Calculated properties

Crystal  Symmetry  System  Theory  Result
MnAu$_2$Ag$_6$  P-1, triclinic  -  optPBE-vdW  electronic DOS in a window of about ±0.2 eV centered on the Fermi energy 0.357 states/eV per atom; near-E$_F$ spin polarization -21.96 %; maximum local spin moment 3.920 μ_B
ScV$_2$In$_4$  I4/mmm, tetragonal  at 8 GPa  TM  electronic DOS in a window of about ±0.2 eV centered on the Fermi energy 0.562 states/eV per atom
La$_4$NiAg$_2$Ga  R-3m, rhombohedral  lattice parameters set to La$_4$AuAg$_2$Ga values  PBEsol  electronic DOS in a window of about ±0.2 eV centered on the Fermi energy 0.851 states/eV per atom
AgAu2CuIn2  P3m1  -  LAK  electronic DOS in a window of about ±0.2 eV centered on the Fermi energy 0.238 states/eV per atom